First-principles data

A Si atom (in ClHSi; bonded to H and Cl, and to 2 N of the surface) of the adsorbed product of the step N-H* + N-SiHCl2* → (N)2SiHCl* + HCl (earlier: SiHCl3 binds at N-H and loses Cl as HCl) on (0001) face of beta-Si3N4 bearing 6.0 NH2 and 6.0 NH species per square nanometre (adsorption density 0.67 nm⁻²) was studied in HSE06 ΔSCF on r2SCAN+rVV10 geometries (remark: its lab check passed, but had no case like this; the product may have lower forms), where its core-level Si 2p3/2 binding energy (from the vacuum level of the adsorbate-free surface, calibrated to one measured line) equals 105.51 eV and its core-level Si 2p3/2 binding-energy shift (relative to the substrate's own line) equals 0.83 eV.